In8Al2P8BiSb [Pm] by HSE06 hybrid DFT → computed band gap 0.6 eV